Calculated properties

AlAs$_3$Ga$_2$ in Cm, neutral As vacancy (VAs) (next to 1 Al and 3 Ga), 30-atom cell, from the pure elements / PET-OMAD-S (machine-learned potential) / ΔE$_f$ 3.07 eV